{"compound": "CsI₂K₂ORb", "space_group": "I4mm", "method": "r²SCAN", "remark": "doubtful", "hole mass (harmonic mean over directions) [m_e]": 2.049}
{"compound": "LiNaSe₃Zr", "space_group": "C2/m", "method": "LDA (VWN)", "hole mass (harmonic mean over directions) [m_e]": 0.399}
{"compound": "AlGeTe3", "space_group": "C2/m", "method": "r2SCAN+rVV10", "hole mass (harmonic mean over directions) [m_e]": 0.337, "highest zone-centre vibration of the computed cell [cm⁻¹]": 296.1}
{"compound": "LuNbO₄", "space_group": "Cmcm", "method": "GGA-PBEsol", "remark": "doubtful", "hole mass (harmonic mean over directions) [m_e]": 2.087}
{"compound": "NaIn2I2Cl", "space_group": "C2/c", "method": "r²SCAN", "hole mass (harmonic mean over directions) [m_e]": 0.703, "highest zone-centre vibration of the computed cell [cm⁻¹]": 206.3}
{"compound": "H₆KNa₄Rb", "space_group": "C2/m", "method": "LDA", "hole mass (harmonic mean over directions) [m_e]": 1.272, "shear modulus (Hill average) [GPa]": 14.21, "Young's modulus (Hill average) [GPa]": 34.58, "highest zone-centre vibration of the computed cell [cm⁻¹]": 964.7, "energy of mixing from KNa2H3 and RbNa2H3 in the Immm structure [meV/atom]": 1.647, "Poisson's ratio (Hill average)": 0.216}
{"compound": "CF₂N₂Sr₂", "space_group": "P3̄m1", "method": "GLLB-SC", "remark": "doubtful", "hole mass (harmonic mean over directions) [m_e]": 6.787}
{"compound": "NaAg3ZrTe4", "space_group": "P-43m", "method": "r2SCAN+rVV10", "hole mass (harmonic mean over directions) [m_e]": 0.490}
{"compound": "H₆IrNaSn", "space_group": "P3m1", "method": "r²SCAN", "hole mass (harmonic mean over directions) [m_e]": 1.072}
{"compound": "BiClSr₂", "space_group": "R3̄m", "method": "r²SCAN", "hole mass (harmonic mean over directions) [m_e]": 0.416}
{"compound": "As₂Ga₄SeSn", "space_group": "I4̄2m", "method": "r²SCAN", "hole mass (harmonic mean over directions) [m_e]": 0.141}
{"compound": "CsBrF2", "space_group": "R-3m", "method": "r²SCAN", "remark": "doubtful", "hole mass (harmonic mean over directions) [m_e]": 3.554}